Simulation summary

Neutral V_La in La₂Au₂Al (P4/mbm, no. 127) (30 atoms per supercell) was studied in HSE12s, where its density of states N(E) averaged over approximately EF ± 0.4 eV equals 0.627 states/eV per atom. HgInAsSe (R3m) was studied in r2SCAN meta-GGA, where its unit-cell edge length a equals 4.335 Å and its unit cell dimension c equals 21.39 Å. Within DFT (PBEsol), ordered In₀.₄Al₀.₆P (R3m, no. 160) is found to have an electron band mass of 0.35 m₀. Sn substituting for Mg (next to 4 In and 8 Mg) in Mg6InAl (P4/mmm) (1 in 24) was studied in HSE06 hybrid DFT, where its density of states N(E) averaged over approximately EF ± 0.4 eV equals 0.369 states/eV per atom. Within r2SCAN+D4, ordered CuS₀.₅Te₀.₅ (I4̄2d, no. 122) (remark: doubtful: it includes the strain energy of another functional's geometry) is found to have a heat of formation of -0.2 eV/atom. Within HSE06 hybrid DFT, ScPdIn2 (C2/m) is found to have a density of states N(E) averaged over approximately EF ± 0.4 eV of 0.470 states/eV per atom. MnCoO₄ (Imma, no. 74) was studied in r2SCAN meta-GGA (remark: doubtful: the average over energy may be far from the value at the Fermi level itself, and can even change the other way), where its density of states N(E) averaged over approximately EF ± 0.4 eV equals 0.216 states/eV per atom and its spin polarization ratio near the Fermi energy equals -90.77 %. Within r2SCAN meta-GGA, Sc₉SbGe₆ (P1, no. 1) (pair in the middle configuration) is found to have a closest separation of the Sb atom pair of 3.820 Å. Sn_Te (4-fold site) in Ga₂Te₅ (I4/m, no. 87) (1-in-20 replacement) was studied in HSE06 hybrid DFT, where its unit-cell edge length a equals 8.139 Å, its unit cell dimension c equals 6.891 Å, its average distance from the impurity site to the 4 nearest atoms equals 3.144 Å and its atomic volume change ΔΩ/Ω0 equals -0.020 %. Within rMS-RPBEl, the (010) InPd₄Sb₃ surface (Imm2, no. 44) (11.2 Å thin film) is found to have a density of states N(E) averaged over approximately EF ± 0.2 eV of 0.631 states/eV per atom. P_S (site 1 of 4) in TiMo₃S₄Se₄ (P3m1, no. 156) (1-in-16 replacement) was studied in DFT-LDA (remark: doubtful: it includes the strain energy of another functional's geometry), where its substitution energy E_sub equals 1.6 eV. Within HISS, the (110) surface of Pd5Ge (C2/m) (4.4 Å film) is found to have a theoretical band gap of 0.0 eV.